Calculated properties

formula; symmetry; system; functional; remark; result
NbV3O8; Cmmm; -; DFT (PBEsol); -; atomic volume 10.2 Å^3/atom
ordered Sc₀.₇₅Al₀.₂₅N; I4/mmm, #139; -; PET-MAD-S 1.6 (machine-learned potential); -; "Voigt–Reuss–Hill shear modulus 170.0 GPa; E_Hill 401.6 GPa; elastic stiffness c11 397.7 GPa; elastic stiffness c12 101.8 GPa; elastic stiffness c13 113.3 GPa; elastic stiffness c33 441.1 GPa"
CoRu₂Ni; P6̄m2, #187; -; MACE-MPA-0 (machine-learned potential); without LO-TO splitting; top zone-centre optical mode 220 1/cm
In4P3As; R3m; -1% biaxial strain in the (0001) plane; PET-OMAD-S (machine-learned potential); -; "E_strain 2.219 meV/atom; direction-averaged in-plane stress σ_ip (positive for tension) -1.352 GPa"